First-principles data

According to r²SCAN, FeTeSe (space group Pmn2₁) has a formation energy of -0.16 eV per atom.